r2SCAN meta-GGA run on Ca2MnPd4Ge3 (space group P-4m2) finished: 3d orbital population per Mn atom (occupied states) = 5.5, barycentre of the filled part of the Mn 3d band referenced to the Fermi energy = -3.43 eV, 4d orbital population per Pd atom (occupied states) = 9.3, barycentre of the filled part of the Pd 4d band referenced to the Fermi energy = -3.68 eV, 4s orbital population per Ge atom (occupied states) = 1.5, barycentre of the filled part of the Ge 4s band referenced to the Fermi energy = -8.93 eV
r2SCAN+U run on CoSO4 (space group I-4) finished: 3d orbital population per Co atom (occupied states) = 7.2, normalized first moment of the occupied Co 3d projected density of states about the VBM = -2.45 eV, 3p orbital population per S atom (occupied states) = 1.2, normalized first moment of the occupied S 3p projected density of states about the VBM = -6.95 eV, 2p orbital population per O atom (occupied states) = 4.9, normalized first moment of the occupied O 2p projected density of states about the VBM = -3.70 eV
r2SCAN meta-GGA run on La6Si2Sb (space group Immm) finished: 5d orbital population per La atom (occupied states) = 2.2, barycentre of the filled part of the La 5d band referenced to the Fermi energy = -1.46 eV, 4f orbital population per La atom (occupied states) = 0.1, barycentre of the filled part of the La 4f band referenced to the Fermi energy = -1.26 eV, 3p orbital population per Si atom (occupied states) = 2.8, barycentre of the filled part of the Si 3p band referenced to the Fermi energy = -2.19 eV
r2SCAN meta-GGA run on BaNi5As2 (space group Immm) finished: 5p orbital population per Ba atom (occupied states) = 6.0, barycentre of the filled part of the Ba 5p band referenced to the Fermi energy = -13.09 eV, 3d orbital population per Ni atom (occupied states) = 8.9, barycentre of the filled part of the Ni 3d band referenced to the Fermi energy = -1.83 eV, 4s orbital population per As atom (occupied states) = 1.7, barycentre of the filled part of the As 4s band referenced to the Fermi energy = -12.36 eV
r2SCAN meta-GGA run on MoCo4Ni15 (space group P4/mmm) finished: 4d orbital population per Mo atom (occupied states) = 5.4, barycentre of the filled part of the Mo 4d band referenced to the Fermi energy = -3.74 eV, 3d orbital population per Co atom (occupied states) = 7.7, barycentre of the filled part of the Co 3d band referenced to the Fermi energy = -3.17 eV, 3d orbital population per Ni atom (occupied states) = 8.8, barycentre of the filled part of the Ni 3d band referenced to the Fermi energy = -2.44 eV
r2SCAN+U run on Ba2Mn2AlF11 (space group P32) finished: 2p orbital population per F atom (occupied states) = 5.8, normalized first moment of the occupied F 2p projected density of states about the VBM = -4.53 eV
r2SCAN meta-GGA run on Na3Ag3CdCl8 (space group R-3m) finished: 4d orbital population per Ag atom (occupied states) = 9.9, normalized first moment of the occupied Ag 4d projected density of states about the VBM = -1.42 eV, 4d orbital population per Cd atom (occupied states) = 10, normalized first moment of the occupied Cd 4d projected density of states about the VBM = -7.35 eV, 3p orbital population per Cl atom (occupied states) = 5.7, normalized first moment of the occupied Cl 3p projected density of states about the VBM = -2.48 eV
r2SCAN+rVV10 run on C9H10N2O4 (space group P-1) finished: 2p orbital population per N atom (occupied states) = 2.8, normalized first moment of the occupied N 2p projected density of states about the VBM = -6.49 eV
r2SCAN+rVV10 run on CsCuPuS3 (space group Cmcm) finished: 5p orbital population per Cs atom (occupied states) = 6.0, normalized first moment of the occupied Cs 5p projected density of states about the VBM = -8.34 eV, 3d orbital population per Cu atom (occupied states) = 9.6, normalized first moment of the occupied Cu 3d projected density of states about the VBM = -2.18 eV, 6d orbital population per Pu atom (occupied states) = 2.5, 5f orbital population per Pu atom (occupied states) = 5.1
r2SCAN+U run on Ag2PuO4 (space group Cmmm) finished: 2p orbital population per O atom (occupied states) = 4.5, normalized first moment of the occupied O 2p projected density of states about the VBM = -3.71 eV
r2SCAN+rVV10 run on Ba2Cu2SbAs (space group P-6m2) finished: 5p orbital population per Ba atom (occupied states) = 6.0, barycentre of the filled part of the Ba 5p band referenced to the Fermi energy = -13.95 eV, 3d orbital population per Cu atom (occupied states) = 9.8, barycentre of the filled part of the Cu 3d band referenced to the Fermi energy = -3.11 eV, 5s orbital population per Sb atom (occupied states) = 1.7, barycentre of the filled part of the Sb 5s band referenced to the Fermi energy = -9.51 eV
r2SCAN+rVV10 run on C9H11N3O2S (space group P-1) finished: 2p orbital population per N atom (occupied states) = 3.3, normalized first moment of the occupied N 2p projected density of states about the VBM = -6.08 eV, 3p orbital population per S atom (occupied states) = 4.5, normalized first moment of the occupied S 3p projected density of states about the VBM = -1.90 eV